Computed values

| crystal | case | theory | remark | solute binding energy at the most stable site relative to a substitutional site in bulk Cu, negative if bound [eV] |
|---|---|---|---|---|
| Fe at the Cu Σ3 (112)[1-10] symmetric tilt GB (fcc) | 1 solute atom per 0.63 nm² | DFT (PBEsol) | the same calculation in r2SCAN missed its lab check | 0.01 |